Calculated properties

crystal	space group	system	theory	remark	magnetic moment [μB per atom]	measured
LuCoPO	No. 129	-	DFT-LDA	-	0.11	-
Sc3CoIn2	No. 123	-	r2SCAN meta-GGA	-	0.10	-
Hf4V2CN	No. 164	-	GGA-PBEsol	-	0.23	-
CsFeF6	No. 166	-	DFT-LDA	-	0.38	-
MnCdSe2	No. 166	-	GGA-PBEsol	-	0.63	-
VAu	P4/nmm	at 16 GPa	revTPSS	-	0.28	-
Hf2FeRh	No. 123	-	r2SCAN+rVV10	-	0.20	-
1T-vanadium(IV) selenide	-	-	HSE06 hybrid DFT	-	0.34	-
YCoSi	No. 129	-	DFT-LDA	-	0.00	-
cobalt monoboride	No. 194	on the lattice of PtB	PBEsol+SOC	-	0.00	-
GdSiO	C2/m	+1% uniaxial strain along [11-20]	HSE06 hybrid DFT	-	0.00	-
Fe5Ni	No. 123	-1.5% uniaxial strain along [001]	HSE06 hybrid DFT	not the ground state	2.67	-
CoPt2Ni	No. 12	-	GGA-PBEsol	-	0.78	-
Cr3Cu2	No. 139	at 4 GPa	AM05	doubtful	0.62	-
BaCoIn3	No. 221	on the lattice of BaRuIn3	HSE06 hybrid DFT	doubtful	0.39	-
MnNiCu2	No. 119	-	GGA-PBEsol	-	0.99	-
Ba2V2Se2OF2	No. 139	+0.75% uniaxial strain along [100]	r2SCAN meta-GGA	not the ground state	0.67	-
Mn3Al	Fm-3m	-	GGA-PBEsol	not the ground state	0.46	-
Cu2NiSiO4	No. 10	-0.8% uniaxial strain along [001]	PBE0	-	0.25	-
MnCu4In	No. 216	+3% uniaxial strain along [110]	PBEsol+SOC	-	0.67	-
FeGa2S4	P-42m	on the lattice of FeGa2Se4	HSE06 hybrid DFT	-	0.57	-
L12 VPt3	-	-1.5% uniaxial strain along [001]	HSE06 hybrid DFT	-	0.33	unstrained VPt3 (Cu3Au type, Pm-3m): saturation moment per atom = 0.0253 μB (atomically ordered)
CoRh3O8	No. 166	-	rVV10	-	0.11	-
Fe3In	No. 221	-	rSCAN	-	1.90	-
Cs2Co4Se3S	No. 38	-	GGA-PBEsol	-	0.34	-
Eu4Pt	No. 10	-	HSE06 hybrid DFT	-	5.77	-
CuC2N2Se2	No. 2	on the lattice of CuC2N2S2	HISS	-	0.14	-
VAg3	No. 221	on the lattice of VPd3	MS1	-	0.86	-
trimanganese silicide	No. 225	-3.6% uniaxial strain along [001], other dimensions held	GGA-PBEsol	-	0.31	-
BaGd2O3	No. 12	-	PBEsol+U+SOC	-	0.00	-
SrMn2Bi2	No. 164	-	DFT-LDA	not the ground state	1.82	-
AgCoP	No. 216	on the lattice of RhCoP	HSE06 hybrid DFT	-	0.51	-